crystal	functional	remark	result
one titanium atom on free-standing monolayer 1H-MoS2 with a vacancy of one molybdenum and all its six sulfur neighbours	HSE06+rVV10 on r2SCAN+rVV10 geometries	the same calculation in r2SCAN+rVV10 missed its lab check; the top is a crossing of two electronic states; the empty opening is metastable	saddle-point energy for permeation relative to the free atom -6.39 eV; energy of the penetration transition state referenced to the adatom on the pristine sheet -4.17 eV
Ti adatom on freestanding O-doped divacancy graphene with 4 O atoms substituted at the vacancy edge	RPBE on r2SCAN+rVV10 geometries	the same calculation in r2SCAN+rVV10 missed its lab check	saddle-point energy for permeation relative to the free atom -0.81 eV; energy of the penetration transition state referenced to the adatom on the pristine sheet 0.32 eV
single N atom on a pristine freestanding h-BN monolayer	RPBE-D3(0) on r2SCAN+rVV10 geometries	r2SCAN+rVV10 missed the one such barrier measured; bonds of the sheet break open; changing places with one of the sheet's atoms may be far easier; changing places with one of the sheet's atoms is probably far easier; partly strain, at r2SCAN+rVV10's lattice constant	saddle-point energy for passage through the sheet relative to the isolated atom 1.86 eV; energy relative to ½ N2 (at the transition state for passing through) 6.89 eV
one V atom on free-standing pristine monolayer 1T-HfS2	HSE06+rVV10 on r2SCAN+rVV10 geometries	the same calculation in r2SCAN+rVV10 missed its lab check; the saddle is unconfirmed; an electronic state is unsure; may not be converged	saddle-point energy for permeation relative to the free atom 0.05 eV
single Al atom on freestanding pristine monolayer 1T-HfS2	rev-vdW-DF2 on r2SCAN+rVV10 geometries	the same calculation in r2SCAN+rVV10 missed its lab check; may not be converged	saddle-point energy for permeation relative to the free atom 0.93 eV
one Ga atom on free-standing pristine monolayer 1T-HfSe2	HSE06+rVV10 on r2SCAN+rVV10 geometries	the same calculation in r2SCAN+rVV10 missed its lab check; may not be converged	saddle-point energy for permeation relative to the free atom 1.38 eV
single Bi atom on freestanding 1T-SnS2 monolayer with one S vacancy in the top S layer	HSE06+rVV10 on r2SCAN+rVV10 geometries	the same calculation in r2SCAN+rVV10 missed its lab check; may not be converged	saddle-point energy for permeation relative to the free atom -0.08 eV; energy of the penetration transition state referenced to the adatom on the pristine sheet 0.83 eV
single Y atom on free-standing ML 1H-MoS2 with a pair of nearest-neighbour vacant S columns	rev-vdW-DF2 on r2SCAN+rVV10 geometries	the same calculation in r2SCAN+rVV10 missed its lab check	saddle-point energy for permeation relative to the free atom -2.75 eV; energy of the penetration transition state referenced to the adatom on the pristine sheet -0.22 eV
single Re atom on freestanding pristine monolayer 1H-MoS2	RPBE on r2SCAN+rVV10 geometries	the same calculation in r2SCAN+rVV10 missed its lab check; the top is a crossing of two electronic states; a second code binds it more weakly	saddle-point energy for permeation relative to the free atom 0.91 eV
one Hf atom on free-standing monolayer 1T-PtSe2 with two Se vacancies, one in each face and as close as they can be	r2SCAN+rVV10	this method missed its lab check	saddle-point energy for permeation relative to the free atom -7.42 eV; energy relative to bulk Hf at the transition state for passing through -0.73 eV
one Cr atom on free-standing graphene with a divacancy whose 4 rim atoms are replaced by O	HSE06+rVV10 on r2SCAN+rVV10 geometries	the same calculation in r2SCAN+rVV10 missed its lab check; may not be converged	saddle-point energy for permeation relative to the free atom -0.43 eV; energy of the penetration transition state referenced to the adatom on the pristine sheet -0.18 eV
one S atom on free-standing graphene with a six-atom hole (one ring) whose 6 rim atoms are replaced by O	HSE06-D3(BJ) on r2SCAN+rVV10 geometries	r2SCAN+rVV10 missed the one such barrier measured; partly strain, at r2SCAN+rVV10's lattice constant	saddle-point energy for passage through the sheet relative to the isolated atom 0.05 eV
individual Mn atom on a free-standing 1H-MoSe2 membrane with a defect cut from its upper face by removing one Mo and three Se atoms bonded to it	r2SCAN+rVV10	this method missed its lab check; the top is a crossing of two electronic states	saddle-point energy for permeation relative to the free atom -4.17 eV; energy relative to bulk Mn at the transition state for passing through -0.72 eV; energy of the penetration transition state referenced to the adatom on the pristine sheet -3.29 eV
lone Mo atom on a substrate-free pristine GaSe single layer	HSE06+rVV10 on r2SCAN+rVV10 geometries	the same calculation in r2SCAN+rVV10 missed its lab check; the top is a crossing of two electronic states	saddle-point energy for permeation relative to the free atom -0.38 eV
single Ru atom on free-standing pristine h-BN monolayer	RPBE on r2SCAN+rVV10 geometries	the same calculation in r2SCAN+rVV10 missed its lab check; the top is a crossing of two electronic states	saddle-point energy for permeation relative to the free atom 4.47 eV
lone calcium atom on a free-standing one-layer 1H-NbS2 membrane with one vacant S column (two S atoms missing)	RPBE on rev-vdW-DF2 geometries	the same calculation in r2SCAN+rVV10 missed its lab check	saddle-point energy for permeation relative to the free atom -1.43 eV; energy of the penetration transition state referenced to the adatom on the pristine sheet 3.12 eV
isolated Pt atom on defective free-standing ML GaS (one V_S, upper face)	r2SCAN+rVV10	this method missed its lab check; the path crosses beside the opening	saddle-point energy for permeation relative to the free atom -2.95 eV; energy relative to bulk Pt at the transition state for passing through 3.16 eV; energy of the penetration transition state referenced to the adatom on the pristine sheet 0.66 eV
one Zn atom on free-standing graphene with a four-atom hole (one C and its three neighbours)	r2SCAN+rVV10	this method missed its lab check; a lower path may be missing	saddle-point energy for permeation relative to the free atom 0.57 eV; energy relative to bulk Zn at the transition state for passing through 2.26 eV; energy of the penetration transition state referenced to the adatom on the pristine sheet 0.72 eV
single Rh atom on freestanding 1T-PtSe2 monolayer with one Se vacancy in the top Se layer	RPBE on r2SCAN+rVV10 geometries	the same calculation in r2SCAN+rVV10 missed its lab check	saddle-point energy for permeation relative to the free atom -1.80 eV; energy of the penetration transition state referenced to the adatom on the pristine sheet 0.69 eV
one lithium atom on free-standing monolayer 1H-MoSe2 with a vacancy of one molybdenum and all its six selenium neighbours	r2SCAN+rVV10	this method missed its lab check; the top is a crossing of two electronic states; the empty opening is metastable	saddle-point energy for permeation relative to the free atom -3.21 eV; energy relative to bulk Li at the transition state for passing through -1.59 eV; energy of the penetration transition state referenced to the adatom on the pristine sheet -1.61 eV
one Ta atom on free-standing monolayer 1T-TiS2 with two S vacancies, one in each face and as close as they can be	HSE06+rVV10 on r2SCAN+rVV10 geometries	the same calculation in r2SCAN+rVV10 missed its lab check; includes a lasting relaxation of the sheet; the empty opening is metastable	saddle-point energy for permeation relative to the free atom -5.27 eV; energy of the penetration transition state referenced to the adatom on the pristine sheet 0.86 eV
W adatom on free-standing 1L 1H-WSe2 with one top-face Se atom exchanged for O	HSE06+rVV10 on r2SCAN+rVV10 geometries	the same calculation in r2SCAN+rVV10 missed its lab check; the top is a crossing of two electronic states	saddle-point energy for permeation relative to the free atom -0.83 eV; energy of the penetration transition state referenced to the adatom on the pristine sheet 0.34 eV
lone Ta atom on a substrate-free pristine InSe single layer	r2SCAN+rVV10	this method missed its lab check; the atom pulls one of the sheet's from its place	saddle-point energy for permeation relative to the free atom -3.42 eV; energy relative to bulk Ta at the transition state for passing through 4.88 eV
one N atom on free-standing pristine graphene	HSE06-D3(BJ) on r2SCAN+rVV10 geometries	r2SCAN+rVV10 missed the one such barrier measured; bonds of the sheet break open; partly strain, at r2SCAN+rVV10's lattice constant	saddle-point energy for passage through the sheet relative to the isolated atom 4.15 eV; energy relative to ½ N2 (at the transition state for passing through) 9.02 eV
Ta adatom on free-standing 1L 1H-MoS2 with one top-face S atom exchanged for O	rev-vdW-DF2 on r2SCAN+rVV10 geometries	the same calculation in r2SCAN+rVV10 missed its lab check	saddle-point energy for permeation relative to the free atom -2.06 eV; energy of the penetration transition state referenced to the adatom on the pristine sheet 1.10 eV
one Mo atom on suspended single-layer 1T-PtSe2 with a closest-spaced pair of V_Se, one per face	RPBE on r2SCAN+rVV10 geometries	the same calculation in r2SCAN+rVV10 missed its lab check; may not be converged	saddle-point energy for permeation relative to the free atom -3.51 eV; energy of the penetration transition state referenced to the adatom on the pristine sheet -2.35 eV